HNiOF (R3m) / PBEsol+SOC / largest atomic spin magnetic moment: 1.602 μB / largest single-atom μ_orb (magnitude): 0.146 μB
BaSiF6 (barium fluosilicate) (Fm-3m), (110) surface plane, thickness t = 15.1 Å / LDA / EA: 2.54 eV
Ba2Au3AgGa4 (P-4m2) / HSEsol / density of electronic states g(E) within roughly 0.4 eV on either side of the Fermi level: 0.464 states/eV per atom
L12 TaRh3, Bi_Ta center, 1 out of 8 / PBEsol / substitutional energy: 2.49 eV
SrCa5Zn6 (C2/m), neutral V_Ca center (site 3 of 3), 36-atom cell, μi = μi(pure element) / PBEsol / formation energy E_f: 1.71 eV
Sc4InC2S (P-6m2) / PET-OMat-S (machine-learned potential) / wavenumber of the lowest-lying optical phonon at the Brillouin zone centre (negative if imaginary): 57.67 1/cm
Au4In3Sb3 (P3m1), (11-20) surface plane, thickness t = 4.6 Å / HSE06 / E_vac − EF: 4.32 eV
FePd4Pt4 (C2/m) / r2SCAN / density of electronic states g(E) within roughly 0.4 eV on either side of the Fermi level: 1.006 states/eV per atom / spin polarisation in the vicinity of the Fermi level: -15.05 % / largest atomic spin magnetic moment: 3.486 μB